When La5Ru2Bi [I4/mcm] is calculated with DFT (r2SCAN), the shortest La–Ru bond length is 2.54 Å and the shortest La–Bi bond length is 3.52 Å.
We ran DFT (r2SCAN) on BaIn2Rh2 [No. 12] and found that its d_NN(Rh–Rh) is 2.65 Å, its shortest Rh–In bond length is 2.68 Å and its shortest Ba–Rh bond length is 3.15 Å.
When NiScZn2 [No. 63] is calculated with DFT (r2SCAN), the shortest Ni–Zn bond length is 2.44 Å and the shortest Sc–Ni bond length is 2.53 Å.
We ran DFT (r2SCAN) on Pd8Se2Te [No. 12] and found that its shortest Pd–Se bond length is 2.46 Å and its shortest Pd–Te bond length is 2.63 Å.
We ran DFT (r2SCAN) on AlCu5Si2 [No. 55] and found that its shortest Cu–Si bond length is 2.52 Å and its shortest Cu–Al bond length is 2.57 Å.
When In2Mg4SrZn [No. 166] is calculated with DFT (r2SCAN), the shortest Mg–Zn bond length is 2.65 Å, the shortest Mg–In bond length is 2.87 Å and the shortest Sr–Mg bond length is 3.47 Å.
We ran DFT (r2SCAN) on MgZn2Ga6 [C2/c] and found that its d_NN(Ga–Ga) is 2.48 Å, its shortest Zn–Ga bond length is 2.50 Å and its shortest Mg–Ga bond length is 3.03 Å.
When C14H12BrNO4 [No. 5] is calculated with r2SCAN+rVV10, the shortest H–N bond length is 1.04 Å, the shortest H–O bond length is 1.05 Å, the shortest C–H bond length is 1.08 Å, the shortest C–O bond length is 1.23 Å, the d_NN(C–C) is 1.38 Å and the shortest C–Br bond length is 1.91 Å.
When Ag4Ca3In7 [No. 12] is calculated with DFT (r2SCAN), the shortest Ag–In bond length is 2.75 Å and the shortest Ca–Ag bond length is 3.26 Å.
We ran DFT (r2SCAN) on Eu2Hf2O7 [Fd-3m] and found that its shortest Hf–O bond length is 2.07 Å and its shortest Eu–O bond length is 2.29 Å.
We ran DFT (r2SCAN) on Gd2PbS8Si2 [No. 9] and found that its shortest Si–S bond length is 2.11 Å, its shortest Gd–S bond length is 2.73 Å and its shortest Pb–S bond length is 2.83 Å.
When AsHS2 [Pna21] is calculated with r2SCAN+rVV10, the shortest H–S bond length is 1.35 Å and the shortest As–S bond length is 2.27 Å.
We ran DFT (r2SCAN) on Ba3P4Pd4 [No. 12] and found that its d_NN(P–P) is 2.30 Å, its shortest Pd–P bond length is 2.45 Å and its shortest Ba–Pd bond length is 3.29 Å.
When Li2NpSe4Sr [No. 10] is calculated with DFT (r2SCAN), the shortest Np–Se bond length is 2.79 Å, the shortest Li–Se bond length is 2.82 Å and the shortest Sr–Se bond length is 3.03 Å.
When InLiO6Pb2 [No. 146] is calculated with DFT (r2SCAN), the shortest Li–O bond length is 2.11 Å, the shortest In–O bond length is 2.12 Å and the shortest Pb–O bond length is 2.14 Å.
We ran r2SCAN+rVV10 on As2Ba6BiCl3 [No. 12] and found that its shortest Ba–As bond length is 3.24 Å, its shortest Ba–Cl bond length is 3.27 Å and its shortest Ba–Bi bond length is 3.38 Å.
When CaO7V2Zr [No. 5] is calculated with r2SCAN+U, the shortest V–O bond length is 1.77 Å, the shortest Zr–O bond length is 2.07 Å and the shortest Ca–O bond length is 2.24 Å.
We ran r2SCAN+rVV10 on elpasolite Cl6Cs2DyNa and found that its shortest Dy–Cl bond length is 2.61 Å, its shortest Na–Cl bond length is 2.70 Å and its shortest Cs–Cl bond length is 3.76 Å.
When AgBS2 [P21] is calculated with DFT (r2SCAN), the shortest B–S bond length is 1.78 Å and the shortest Ag–S bond length is 2.50 Å.
We ran DFT (r2SCAN) on FePd3Ti4 [No. 123] and found that its shortest Ti–Fe bond length is 2.54 Å and its shortest Ti–Pd bond length is 2.75 Å.
We ran r2SCAN+rVV10 on Cl4LiPbRb [No. 11] and found that its shortest Li–Cl bond length is 2.28 Å, its shortest Pb–Cl bond length is 2.89 Å and its shortest Rb–Cl bond length is 3.17 Å.
When Ca2Pt2Si [No. 15] is calculated with DFT (r2SCAN), the shortest Pt–Si bond length is 2.44 Å and the shortest Ca–Pt bond length is 3.02 Å.
We ran DFT (r2SCAN) on La3B2N3 [P2/m] and found that its shortest B–N bond length is 1.42 Å and its shortest La–N bond length is 2.50 Å.
We ran DFT (r2SCAN) on PbCmV2O8 [No. 119] and found that its shortest V–O bond length is 1.71 Å, its Cm–O nearest-neighbor distance is 2.36 Å and its shortest Pb–O bond length is 2.39 Å.
When Ga3Sc4Zn [No. 25] is calculated with DFT (r2SCAN), the shortest Zn–Ga bond length is 2.58 Å, the d_NN(Ga–Ga) is 2.60 Å, the shortest Sc–Ga bond length is 2.84 Å and the shortest Sc–Zn bond length is 2.84 Å.
We ran r2SCAN+rVV10 on K3Sc3CrTe8 [R-3m] and found that its shortest Cr–Te bond length is 2.81 Å, its shortest Sc–Te bond length is 2.91 Å and its shortest K–Te bond length is 3.45 Å.
When CmAsO4 [No. 88] is calculated with DFT (r2SCAN), the shortest As–O bond length is 1.70 Å and the Cm–O nearest-neighbor distance is 2.43 Å.
We ran DFT (r2SCAN) on Sr2GaAl7 [P-4m2] and found that its d_NN(Al–Al) is 2.62 Å, its shortest Ga–Al bond length is 2.66 Å and its shortest Sr–Al bond length is 3.41 Å.
We ran DFT (r2SCAN) on Au6Sc5Zr [No. 71] and found that its shortest Sc–Au bond length is 2.82 Å and its shortest Zr–Au bond length is 3.04 Å.
We ran r2SCAN+U on CuO6RuTe [No. 15] and found that its shortest Ru–O bond length is 1.93 Å, its shortest Te–O bond length is 1.94 Å and its shortest Cu–O bond length is 2.03 Å.
We ran DFT (r2SCAN) on Mn2Pd3Cu [Pmmm] and found that its shortest Mn–Pd bond length is 2.66 Å and its shortest Pd–Cu bond length is 2.66 Å.
When Bi2CsNaPd [No. 63] is calculated with r2SCAN+rVV10, the shortest Pd–Bi bond length is 2.75 Å, the shortest Na–Pd bond length is 2.96 Å and the shortest Cs–Bi bond length is 3.90 Å.